Computed values

AgAu4Zn (C2/m, #12)
functional: r²SCAN
imaginary dielectric function ε_2 (interband only) at 3 eV: 7.2
imaginary dielectric function ε_2 (interband only) at 5 eV: 4.3